Calculated properties

Calculations on BeAl<sub>2</sub>O<sub>4</sub> (space group Fd-3m) with DFT (r2SCAN) yield a decomposition energy ΔE<sub>d</sub> (compound minus competing phases) of 50 meV atom⁻¹.
Calculations on Sc<sub>10</sub>RuRhPd<sub>6</sub>CuHg (space group P4mm) with DFT (r2SCAN) yield a decomposition energy ΔE<sub>d</sub> (compound minus competing phases) of 36 meV atom⁻¹, a cohesive energy per atom of 4.82 eV atom⁻¹ and a density of states at the Fermi level of 0.60 per eV per atom.